Calculated properties

Crystal & System & Theory & Remark & Result \\
\hline
amorphous HfO2 with 6.7 OH per nm² & reaction O-[C4H12NSi]* + MoCl5 → O-MoCl4* + [C4H12NSi]Cl at a full inhibitor layer of bis(dimethylamino)dimethylsilane (bound by SiMe2(NMe2)2 + H* → SiC4H12N* + C2H7N; 1.7 per nm²), less one molecule per cell,, 1.19 nm² cell & r2SCAN+rVV10 & one patch of a glass that a learned potential made & Bader charge of the reacting O atom at the transition state -1.22 e; Bader charge of the reacting Si atom at the transition state 2.99 e; Bader charge of the reacting Mo atom at the transition state 2.22 e \\
SiO2 (amorphous, dried, strained exposed Si, 1.4 free OH/nm²) & reaction O-[C3H9Si]* + HfCl4 → O-HfCl3* + [C3H9Si]Cl at a full inhibitor layer of (dimethylamino)trimethylsilane (bound by SiMe3(NMe2) → SiC3H9* + C2H6N*; 0.7 per nm²), slab cell with a surface area of 1.45 nm² & r2SCAN+rVV10 & one patch of a glass that a learned potential made; the slab has a lower form & Bader charge of the reacting O atom at the transition state -1.55 e; Bader charge of the reacting Si atom at the transition state 2.87 e; Bader charge of the reacting Hf atom at the transition state 2.49 e; Bader charge of the reacting Cl atom at the transition state -0.67 e \\
wurtzite CoO(0001) with 5.7 bridging OH per nm² (a model of native cobalt oxide) & reaction O-H* + Ru(tmm)(CO)3 → O-Ru(CO)3(tmm·H)* (Ru(tmm)(CO)3 = tricarbonyl(trimethylenemethane)ruthenium) at a full inhibitor layer of butylphosphonic acid (bound by BuPO3H2 → PC4H10O3* + H*; 2.8 per nm²), slab cell with a surface area of 1.40 nm² & r2SCAN+rVV10 & a surface atom is drawn up, over an unknown barrier; an unconfirmed saddle; other bonds change too & Bader charge of the reacting O atom at the transition state -1.21 e; Bader charge of the reacting H atom at the transition state 0.60 e; Bader charge of the reacting Ru atom at the transition state 0.97 e; Bader charge of the reacting C atom at the transition state -0.07 e \\
O-terminated TiN(111) with 1 ML O on the sites of the next N layer and H on 1/3 of the O atoms & reaction CoCp(CO)2 → Co(C5H5)(CO)* + CO (CoCp(CO)2 = dicarbonyl(cyclopentadienyl)cobalt), slab cell with a surface area of 0.93 nm² & r2SCAN+rVV10 & a structure isn't fully relaxed & Bader charge of the reacting O atom at the transition state -1.27 e; Bader charge of the reacting Co atom at the transition state 0.80 e; Bader charge of the reacting C atom at the transition state 1.00 e \\